Simulation summary

| Crystal | Symmetry | Theory | Remark | Formation energy per atom [eV/atom] |
|---|---|---|---|---|
| Na$_{4}$K$_{3}$CsSe$_{2}$Te$_{2}$ | I4mm | PET-OMat-S (machine-learned potential) | - | -1.05 |
| MgCd7Si4 | P-43m | hybrid DFT (HSE06) | doubtful: it includes the strain energy of another functional's geometry | 0.17 |
| SnZnNa$_{2}$S$_{4}$ | I-42m | DFT (LDA) | - | -0.86 |
| GaIn$_{5}$TeSe$_{5}$ | Cm | SCAN | doubtful: it includes the strain energy of another functional's geometry | -0.57 |
| YPo | Fm-3m | hybrid DFT (HSE06) | doubtful: it includes the strain energy of another functional's geometry | -1.15 |
| Ni8Si7Ge | R3 | DFT (PBEsol) | - | -0.46 |
| Pd$_{2}$La$_{2}$Ge | P4/mbm | rev-vdW-DF2 | doubtful: it includes the strain energy of another functional's geometry | -0.84 |
| Zn$_{4}$Sc$_{5}$La | P4/mmm | BEEF-vdW | doubtful: it includes the strain energy of another functional's geometry | -0.27 |